We ran r2SCAN+rVV10 on α-Al(100) on a cubic RbI(110) substrate, lattice match 3 and found that its shortest distance across is 3.19 Å and its interface dipole is 0.814 eV.
When the orthorhombic AgCu₂PS₄(110)/β-Mg₂Si(111) heterojunction is calculated with r2SCAN+rVV10 with HSE06 band edges, the valence offset (film less substrate) is -1.53 eV and the conduction offset (film less substrate) is 0.429 eV.